1. Co2FeO4 (P4122): r2SCAN+U electric field gradient (EFG) Vzz at iron nuclei -2.75 ×10²¹ V/m², EFG asymmetry (Fe) 0.35
2. Ti3IrN (Cmcm): DFT (r2SCAN) electric field gradient (EFG) Vzz at iridium nuclei -18.0 ×10²¹ V/m², EFG asymmetry (Ir) 0.78, unsigned quadrupole coupling constant (QCC) of Ir 356 MHz, highest nuclear quadrupole resonance frequency of iridium 195 MHz
3. Ca-La-Ru compound Ca₂LaRu (#62): DFT (r2SCAN) electric field gradient (EFG) Vzz at calcium nuclei 2.37 ×10²¹ V/m², EFG asymmetry (Ca) 0.80, unsigned quadrupole coupling constant (QCC) of Ca 2.34 MHz, highest nuclear quadrupole resonance frequency of calcium 0.466 MHz, EFG asymmetry (La) 0.15
4. rubidium gold phosphide (RbAuP) (#64): r2SCAN+rVV10 electric field gradient (EFG) Vzz at gold nuclei -70.3 ×10²¹ V/m², EFG asymmetry (Au) 0.31
5. Hf₂Co₂Ir₂ZnAl (#115): DFT (r2SCAN) electric field gradient (EFG) Vzz at iridium nuclei 1.41 ×10²¹ V/m², EFG asymmetry (Ir) 0.84
6. AuRu(SO₄)₂ (#2): DFT (r2SCAN) electric field gradient (EFG) Vzz at gold nuclei -26.3 ×10²¹ V/m², EFG asymmetry (Au) 0.45, unsigned quadrupole coupling constant (QCC) of Au 347 MHz, highest nuclear quadrupole resonance frequency of gold 179 MHz
7. Ba2ZnGa (R3m): r2SCAN+rVV10 electric field gradient (EFG) Vzz at zinc nuclei 9.24 ×10²¹ V/m², EFG asymmetry (Zn) 0.03, unsigned quadrupole coupling constant (QCC) of Zn 27.2 MHz, highest nuclear quadrupole resonance frequency of zinc 8.17 MHz, electric field gradient (EFG) Vzz at gallium nuclei 1.36 ×10²¹ V/m², EFG asymmetry (Ga) 0.31
8. Sr-Ca-Ir compound SrCa₂Ir (#62): DFT (r2SCAN) electric field gradient (EFG) Vzz at iridium nuclei 9.50 ×10²¹ V/m², EFG asymmetry (Ir) 0.08, unsigned quadrupole coupling constant (QCC) of Ir 187 MHz, highest nuclear quadrupole resonance frequency of iridium 93.8 MHz
9. strontium rhodium iridium silicide (SrRhIrSi₂) (#119): DFT (r2SCAN) electric field gradient (EFG) Vzz at rhodium nuclei -0.71 ×10²¹ V/m²
10. ordered Sr₀.₅Ca₀.₅Pt (#187): DFT (r2SCAN) electric field gradient (EFG) Vzz at platinum nuclei -37.9 ×10²¹ V/m², EFG asymmetry (Pt) 0.00
11. Ba-Ir-In compound Ba₆IrIn₂ (#14): DFT (r2SCAN) electric field gradient (EFG) Vzz at iridium nuclei -2.96 ×10²¹ V/m², EFG asymmetry (Ir) 0.75, unsigned quadrupole coupling constant (QCC) of Ir 58.3 MHz, highest nuclear quadrupole resonance frequency of iridium 31.7 MHz
12. sodium calcium osmium oxide (Na₃Ca₂OsO₆) (#12): DFT (r2SCAN) electric field gradient (EFG) Vzz at osmium nuclei -3.82 ×10²¹ V/m², EFG asymmetry (Os) 0.07
13. palladium platinum boride (Pd₃PtB) (#71): DFT (r2SCAN) electric field gradient (EFG) Vzz at platinum nuclei 2.65 ×10²¹ V/m², EFG asymmetry (Pt) 0.33, EFG asymmetry (B) 0.15
14. SrAuAl2 (Cmcm): DFT (r2SCAN) electric field gradient (EFG) Vzz at gold nuclei -10.6 ×10²¹ V/m², EFG asymmetry (Au) 0.86
15. Pd-Pt-In compound PdPt₂In₂ (#15): DFT (r2SCAN) electric field gradient (EFG) Vzz at platinum nuclei -19.8 ×10²¹ V/m², EFG asymmetry (Pt) 0.41
16. palladium gold telluride (PdAuTe₄) (#12): r2SCAN+rVV10 electric field gradient (EFG) Vzz at gold nuclei -13.4 ×10²¹ V/m², EFG asymmetry (Au) 0.15